When the silicon nitride wet-etch step in which aqueous HF with HCl breaks the Si-N bond of the model cluster Si(NH$_2$)F$_2$-NHSiH$_3$ (with 3 extra water molecules treated explicitly, 1 mol L⁻¹ preassembled etchant, via an associative pathway) is calculated with ωB97M-V/SMD//B3LYP-D4 (remark: this method missed its lab check; probably overstates the barrier, as another protonated group would leave first; ωB97M-V's Si-N barriers are far below those from measured etch rates), the gas-phase electronic part of the Gibbs energy barrier at 25 °C is 88.7 kJ/mol, the continuum solvation part of the Gibbs energy barrier at 25 °C is -12.8 kJ/mol, the zero-point part of the Gibbs energy barrier at 25 °C is -11.7 kJ/mol, the thermal enthalpy part of the Gibbs energy barrier at 25 °C is 0.9 kJ/mol and the entropic (-TΔS) part of the Gibbs energy barrier at 25 °C is -4.0 kJ/mol.
When the aqueous cleavage of the Ge-N bond of GeF3-NHGe(OH)3 (a cluster model of the oxidised surface of a nitride of Ge) by HCl (3 further explicit waters, etchant at 1 mol/L, its parts already together, associative path) is calculated with ωB97M-V/SMD//B3LYP-D4 (remark: this method missed its lab check; rough, as its top isn't a saddle), the gas-phase electronic part of the Gibbs energy barrier at 25 °C is 2.0 kJ/mol, the continuum solvation part of the Gibbs energy barrier at 25 °C is 55.6 kJ/mol, the zero-point part of the Gibbs energy barrier at 25 °C is -6.8 kJ/mol, the thermal enthalpy part of the Gibbs energy barrier at 25 °C is -2.3 kJ/mol and the entropic (-TΔS) part of the Gibbs energy barrier at 25 °C is 3.5 kJ/mol.
We ran ωB97M-V/SMD//B3LYP-D4 on the hydrolysis of the Si-Si bond in SiF$_3$-SiH$_2$F (a cluster model of silicon) in aqueous solution (model with 3 extra explicit waters, reacting associatively in pure water) (remark: this method missed its lab check) and found that its gas-phase electronic part of the Gibbs energy barrier at 25 °C is 76.5 kJ/mol, its continuum solvation part of the Gibbs energy barrier at 25 °C is -43.2 kJ/mol, its zero-point part of the Gibbs energy barrier at 25 °C is 1.9 kJ/mol, its thermal enthalpy part of the Gibbs energy barrier at 25 °C is -0.9 kJ/mol and its entropic (-TΔS) part of the Gibbs energy barrier at 25 °C is 45.5 kJ/mol.